Simulation summary

Task: estimate the r2SCAN+U result for CuNi2O3 [C2/c].
Answer: maximum spin polarization of the current over all directions 0.0 %, maximum altermagnetic splitting ΔE_max 0.00 eV, average altermagnetic spin splitting 0.000 eV and altermagnetic (AM) stabilisation energy ΔE = min(E_non-AM) − min(EAM) -0.9 meV per magnetic atom

Task: estimate the r2SCAN+U result for titanium(III) oxyfluoride [Pmn2₁, no. 31].
Answer: maximum spin polarization of the current over all directions 0.0 %, maximum altermagnetic splitting ΔE_max 0.00 eV, average altermagnetic spin splitting 0.000 eV and altermagnetic (AM) stabilisation energy ΔE = min(E_non-AM) − min(EAM) -16.5 meV per magnetic atom